r2SCAN meta-GGA gives SrRhAl4(010) (Cmcm, no. 63) a work function of 3.9 eV.

r2SCAN meta-GGA gives molybdenum iron boride(201) (P4/mbm, no. 127) a work function of 4.8 eV.

r²SCAN+rVV10 gives the (111) surface of LuPd (Cmcm) a work function of 3.7 eV.

r2SCAN meta-GGA gives the (10-11) surface of ScPtP (P-62m) a work function of 3.5 eV.